Simulation summary

a single Ir adatom at a B step (with a triangular microfacet), with In in every second site of its edge, of Ir(111) by DFT (PBEsol) (remark: the same calculation in r2SCAN+rVV10 missed its lab check on barriers; the adatom is metastable, as it's lower once it enters or rearranges the surface; the added element's arrangement is assumed) -> upper-terrace diffusion barrier (hopping) 0.376 eV, barrier to adatom hopping along the ascending step edge, on the lower terrace side 0.816 eV, energy barrier for an adatom at the upper step edge to hop down to the lower terrace 1.092 eV, ΔE_ES for the hopping mechanism, E_TS(descent) − E_TS(terrace) 0.559 eV, step-descent barrier by exchange, from the upper step edge 0.360 eV, Schwoebel barrier for exchange at the step edge (descent saddle less terrace saddle) -0.172 eV
a single Rh adatom at a B step (with a triangular microfacet), with Ti in every second site of its edge, of Rh(111) by RPBE (remark: the same calculation in r2SCAN+rVV10 missed its lab check on barriers; the adatom is metastable, as it's lower once it enters or rearranges the surface; the added element's arrangement is assumed) -> upper-terrace diffusion barrier (hopping) 0.184 eV, barrier to adatom hopping along the ascending step edge, on the lower terrace side 0.555 eV, energy barrier for an adatom at the upper step edge to hop down to the lower terrace 0.583 eV, ΔE_ES for the hopping mechanism, E_TS(descent) − E_TS(terrace) -0.090 eV, step-descent barrier by exchange, from the upper step edge 0.072 eV, Schwoebel barrier for exchange at the step edge (descent saddle less terrace saddle) -0.601 eV
isolated Ir adatom at the B-type step (triangular microfacet) on Cu(111) by DFT (PBEsol) (remark: the same calculation in r2SCAN+rVV10 missed its lab check on barriers; the adatom is metastable, as it's lower once it enters or rearranges the surface) -> upper-terrace diffusion barrier (hopping) 0.124 eV, barrier to adatom hopping along the ascending step edge, on the lower terrace side 0.549 eV, energy barrier for an adatom at the upper step edge to hop down to the lower terrace 1.121 eV, ΔE_ES for the hopping mechanism, E_TS(descent) − E_TS(terrace) 0.997 eV, step-descent barrier by exchange, from the upper step edge 0.069 eV, Schwoebel barrier for exchange at the step edge (descent saddle less terrace saddle) -0.055 eV